Computed values

| Formula | Space group | System | Method | Remark | Result | expt. |
|---|---|---|---|---|---|---|
| zirconium silicate | P6_3mc, No. 186 | - | PBEsol+U | - | computed smallest direct gap 5.024 eV | - |
| barium aluminum tantalate | Fm-3m, No. 225 | - | HSE | - | computed smallest direct gap 5.233 eV | - |
| Sn4SSeTe2 | R3m, No. 160 | +1.2% biaxial strain in the (11-20) plane | revPBE0 | - | computed smallest direct gap 1.125 eV; elastic strain energy 1.429 meV atom⁻¹; mean in-plane stress σ_∥ (positive = tensile) 0.628 GPa | - |
| CdHg3Te4 | P-4m2, No. 115 | - | N12-SX | - | computed smallest direct gap 0.169 eV | - |
| Ba3SrZn2P2Sb2 | Pm, No. 6 | - | GGA-PBEsol | - | computed smallest direct gap 0.373 eV | - |
| wurtzite AlP | P63mc | - | HSE | - | computed smallest direct gap 3.305 eV | AlP (F-43m): smallest direct gap = 3.6 eV (298 K) |
| AlB4N5 | I-4m2, No. 119 | at 7.5 GPa | r2SCAN50 | - | computed smallest direct gap 8.171 eV | - |
| hexagonal potassium antimonide | - | - | GW (G₀W₀@PBE) | - | computed smallest direct gap 0.831 eV | band gap = 1.1 eV (hexagonal, Na3As type, n-type) |
| Ba2NF | R-3m, No. 166 | at 2 GPa | HSE | - | computed smallest direct gap 1.826 eV | - |
| YSc6AlN8 | Cmmm, No. 65 | - | r²SCAN | - | computed smallest direct gap 0.510 eV | - |
| α-PbO2-type magnesium fluoride | - | - | GW (G₀W₀@r2SCAN) | - | computed smallest direct gap 12.14 eV | MgF2 (P42/mnm): band gap = 12.0 eV |
| ZnIn2GeO6 | R-3, No. 148 | on the lattice of ZnIn2SiO6 | DD-RSH-CAM | - | computed smallest direct gap 4.736 eV | - |
| K3MgCdBiO6 | C2, No. 5 | on the lattice of K3MgCoBiO6 | HSE | - | computed smallest direct gap 3.332 eV | - |
| CsGaAsH | P3m1, No. 156 | on the lattice of CsGaPH | r²SCAN | - | computed smallest direct gap 1.695 eV | - |
| Rb2K2Sr3CaBi4 | Fmm2 | - | r²SCAN | - | computed smallest direct gap 1.210 eV | - |
| MgCN2 | R-3m | -2.4% uniaxial strain along [11-20], other dimensions held | HSE | - | computed smallest direct gap 5.955 eV; elastic strain energy 3.391 meV atom⁻¹; uniaxial stress (+ tensile, − compressive) -3.984 GPa | - |
| GaAl3N2P2 | P3m1, No. 156 | +1.5% biaxial strain in the (0001) plane | HSE | - | computed smallest direct gap 0.268 eV; elastic strain energy 4.612 meV atom⁻¹; mean in-plane stress σ_∥ (positive = tensile) 3.173 GPa | - |
| CdY2O4 | Cmcm, No. 63 | - | RS-DDH | - | computed smallest direct gap 4.984 eV | - |
| Hg3ZnS3Te | Pm, No. 6 | on the lattice of Cd3ZnS3Te | r2SCAN+rVV10 | doubtful: the gap is so narrow that the bands may be crossed or inverted | computed smallest direct gap 0.065 eV | - |
| Mg4As2O | I4/mmm | - | GGA-PBEsol | - | computed smallest direct gap 1.482 eV | - |
| AuBC4N4 | P-43m | on the lattice of CuBC4N4 | HSE | - | computed smallest direct gap 5.331 eV | - |
| Ga3Al2PAs4 | R3m, No. 160 | - | PBEsol+D3(BJ) | - | computed smallest direct gap 0.991 eV | - |
| In2Al3As4Sb | Cm, No. 8 | on the lattice of In2Al3P4Sb | evGW0@r2SCAN | - | computed smallest direct gap 2.182 eV | - |
| Mg2CdZnO4 | R3m | +3% uniaxial strain along [0001] | DD-r2SCANH | - | computed smallest direct gap 3.681 eV | - |